Within r2SCAN+D3(BJ), ZrI$_{2}$Br (space group Amm2) is found to have a volume per atom of 37 Å³ per atom.